Computed values

r2SCAN+rVV10 with HSE06 band edges gives the Y3TaO7(010) [C2221]/CdP2(100) [Pna21] heterojunction a band offset VBM(Y3TaO7) − VBM(CdP2) of -2.06 eV and a band offset CBM(Y3TaO7) − CBM(CdP2) of 0.893 eV. r2SCAN+rVV10 gives MoP(10-10) [P-6m2] deposited on ThSiO4(110) [I41/amd] a shortest nearest-neighbor distance across the interface of 1.75 Å and an interface dipole (ID) of 1.59 eV. r2SCAN+rVV10 with HSE06 band edges predicts that F-43m InAs(111)A on Fm-3m PbF2(111), fit 3 has a band offset VBM(InAs) − VBM(PbF2) of 3.62 eV and a band offset CBM(InAs) − CBM(PbF2) of -1.51 eV. DFT (r2SCAN) predicts that wurtzite-derived Zn2PN3 has a bulk modulus of 195 GPa.